When a C atom (in a molecule with no bond to the surface; bonded to H, 2 C and Hf; one of 10 alike) of intact adsorbed HfCp2Cl2 on am-SiO2 with a surface OH concentration of 4.1 per nm² (coverage 0.69 per nm²) is calculated with r2SCAN ΔSCF on r2SCAN+rVV10 geometries (remark: its lab check passed, but had no case like this; one small patch, and a learned potential made the glass; the surface is metastable, as it has a lower form), the C 1s core ionization energy (relative to the vacuum level of the surface with no adsorbate, calibrated using one experimental peak) is 290.07 eV.